DFT results

Crystal & Symmetry & Case & Method & Remark & Vacuum work function [eV] \\
\hline
ordered Hf0.5Zr0.5N & C2/m, No. 12 & (010) surface plane, 4.8 Å thick & revPBE & - & 2.83 \\
chromium disulfide (CrS2) & I-42d, No. 122 & (110) surface plane, 7.2 Å thick & DFT-PBE & doubtful: the cells may differ in a second way, such as a distortion that only some of them made, so their differences needn't come from the stated change & 5.36 \\
Hf3Ge2 & P4/mbm & (100) surface, 14.2 Å film & DFT-r2SCAN & - & 3.92 \\
MoOS & F-43m, No. 216 & (110) surface plane, 5.9 Å thick & DFT-PBE & - & 4.48 \\
NbW3TeS3Se4 & - & two-dimensional structure & DFT-r2SCAN & doubtful & 5.66 \\
tellurium (Te) & - & (0001) slab, roughly 14 Å in thickness, outermost Te sites occupied by S & DFT-r2SCAN & - & 5.48 \\
Hf3WO8 & Cmmm & (100) surface, 6.8 Å film & DFT (LDA) & - & 4.68 \\
YIn3 & - & (111) film, about 10 Å thick, with Al for the outermost In & r2SCAN+rVV10 & - & 3.92 \\
Ag2InSn & P21/m & (010) surface, 9.8 Å film & DFT-PBEsol & - & 4.22 \\
GeSb2SeTe3 & R3m, No. 160 & two-dimensional structure, 2-layer & DFT (LDA) & doubtful & 5.24 \\
magnesium zinc silicide Mg2ZnSi2 & P2/c, No. 13 & (001) surface plane, 6.7 Å thick & DFT-PBE & - & 3.46 \\
PtPdGeSi & Pmc21 & (010) surface, 6.1 Å film & DFT-PBEsol & - & 4.35 \\